Simulation summary

Q: What does MACE-MPA-0 (machine-learned potential) give for a neutral phosphorus vacancy (4-fold site) in RbZn4P3 [R-3m] (32-atom cell, chemical potentials of the pure elements)?
A: The E_f is 1.53 eV.

Task: estimate the r²SCAN result for Co substituting for Ir in Ti2IrSi2 [P4/mbm] (1 in 8).
Answer: electronic density of states near the Fermi level (within about 0.4 eV) 0.464 states/eV per atom

Task: estimate the HSE06 result for the (001) surface of HgPb2Br4 [C2/m] (14.4 Å film).
Answer: computed band-gap energy 2.85 eV

Task: estimate the PBEsol result for a (100)-oriented film of Rh5Ge3 (~14 Å thick, outermost Rh replaced by Pd).
Answer: work function 4.52 eV

Task: estimate the rVV10 result for a neutral selenium vacancy (site 4 of 5) in TaSn4Se10 [P-3m1] (calculated in a cell of 45 atoms) (remark: doubtful: the cells may differ in a second way, such as a distortion that only some of them made, so their differences needn't come from the stated change).
Answer: electronic density of states near the Fermi level (within about 0.4 eV) 0.224 states/eV per atom

Task: estimate the GAM result for Ti3Rh6FeCo2 [C2/m] (remark: not the ground state; doubtful: it relaxed to a cell whose proportions differ from the given one's by over 8%).
Answer: total magnetic moment per atom 0.73 μ_B/atom

Q: What does r2SCAN+rVV10 give for Mo4Cr3(100) surface [I4/mmm] (7.5 Å thin film)?
A: The electronic density of states near the Fermi level (within about 0.2 eV) is 0.952 states/eV per atom.

Task: estimate the LDA result for a neutral boron interstitial defect in Co6NiSi7 [C2/m] (calculated in a cell of 28 atoms) (remark: doubtful: the cells may differ in a second way, such as a distortion that only some of them made, so their differences needn't come from the stated change).
Answer: electronic density of states near the Fermi level (within about 0.4 eV) 0.361 states/eV per atom, total spin moment m_s of the cell 0.000 μB and largest single-site spin moment (m_max) 0.000 μB